Computed values

With DFT (r2SCAN), we obtain for MnFeCo3PtNi2 (No. 10) a K_0 of 195 GPa.